Calculated properties

triclinic Sr2Te3 [No. 2] by optB88-vdW => formation energy from the elements -1.36 eV atom⁻¹
tetragonal Pt4AuNi5 [No. 123] by hybrid DFT (HSE06) (remark: doubtful: it includes the strain energy of another functional's geometry) => formation energy from the elements -0.25 eV atom⁻¹
monoclinic TiSnPtSe6 [No. 8] by r2SCAN+rVV10 => formation energy from the elements -0.70 eV atom⁻¹
Hf4WC2N3 [I4mm] by DFT (PBEsol) => formation energy from the elements -1.30 eV atom⁻¹
tetragonal Pb7Si [No. 115] by TM => formation energy from the elements 0.49 eV atom⁻¹
monoclinic AmS2 [No. 11] by DFT (LDA) (remark: not the ground state; doubtful: it includes the strain energy of another functional's geometry) => formation energy from the elements -1.67 eV atom⁻¹
triclinic C10H8N2O2Se [No. 2] by optB88-vdW (remark: doubtful: it includes the strain energy of another functional's geometry) => formation energy from the elements -0.07 eV atom⁻¹
Al2SbBi [R-3m] by PET-OMat-S (machine-learned potential) => formation energy from the elements 0.13 eV atom⁻¹